First-principles data

Formula, Symmetry, Case, Theory, Remark, Result
TaNbO5, Imma, -, PBE, -, computed band gap 1.82 eV
ordered In0.5Ga0.5P0.75Sb0.25, "P3m1, #156", -, r2SCAN+rVV10, -, volume 24.8 Å³ per atom
HfSiCSn, "R3m, #160", -, rev-vdW-DF2, -, density 7.908 g/cm³; mean distance to the nearest neighbour 2.272 Å; lattice constant a 3.214 Å; lattice constant c 47.51 Å; mean distance from the Hf site to its first shell of neighbours 2.813 Å
ordered W0.375Mo0.625N, "P-6m2, #187", (0001) plane strained biaxially by -0.75%, PBEsol, -, volume 9.8 Å³ per atom
Pb4SnSeTe4, Imm2, -, GFN1-xTB (tight binding), -, volume 28.2 Å³ per atom
Ga3PAsBi, "Imm2, #44", -, MACE-MPA-0 (machine-learned potential), without LO-TO splitting, top optical phonon 322 cm⁻¹
Sr4In2PN, "Amm2, #38", -, r2SCAN+D3(BJ), -, volume 29.4 Å³ per atom
ordered Sn0.3Ge0.6Si0.1, "R3m, #160", (0001) plane strained biaxially by -0.5%, TPSS, -, density of states within about 0.2 eV of the Fermi level 0.042 states/eV per atom